formula; space group; case; theory; theoretical band gap [eV]; experimental value
Hf2Co3NiSi4; P-4m2; -; LDA; 0.00; -
Ag2Zn2AlGaSe6; P1; -1.5% uniaxial strain along [010]; HSE06; 1.30; -
C16F8I2; P21/c; P = 6 GPa; r2SCAN+D3(BJ); 2.05; -
C6H14Se5; C2; at 3 GPa; HSE06+D3; 3.85; -
Ga2AlAs2Sb; P3m1; -; B1WC; 0.29; -
Cu2SiSe3; Cc; +1.5% (010) biaxial strain; HSE06; 1.33; -
stannite Cu2HgSnSe4; I-42m; -1.2% (001) biaxial strain; CAM-B3LYP; 2.66; unstrained Cu2HgSnSe4 (tetragonal, I-42m): band gap = 0.17 eV
TaMo3; Immm; -; HSE06; 0.00; -
scheelite-type CaSeO4; -; -; HSE06@PBE; 5.65; -
NpSi2; C2/c; -; HSE06; 0.00; -
ZrPtS4; P2/m; -1% axial strain in the [001] direction; rSCAN; 0.85; -
Co5AlCu; I4mm; -; r2SCAN; 0.00; -